Simulation summary

1L ZrS$_3$/Ag(100) interface | r2SCAN+rVV10 (remark: the sheet didn't stay whole) | unrelaxed work of separation W$_{sep}$ 1.442 J m-2 | interlayer spacing at the contact 2.397 Å | contact work function 4.314 eV | vacuum level shift on adding the 2D layer 0.991 eV